DFT-r2SCAN gives the monoclinic Sc$_{3}$Zr$_{2}$N$_{4}$(001) surface (C2/m, no. 12) a γ$_{surf}$ of 2.1 J m⁻².